First-principles data

[HSE] O vacancy plus N close to the interface between orthorhombic-phase Hf0.5Zr0.5O2(100) and amorphous SiO2, 0.7 Å from interface 1, on the orthorhombic Hf0.5Zr0.5O2 side (remark: one site in one model; a lower state of another sort isn't counted; includes a wider rearrangement of the stack; not checked against measurements): binding energy (positive if bound) relative to a free N atom (charge +2 before and after) = 1.94 eV, binding energy (positive if bound) relative to a free N atom (Fermi level at mid-gap of orthorhombic Hf0.5Zr0.5O2) = 2.35 eV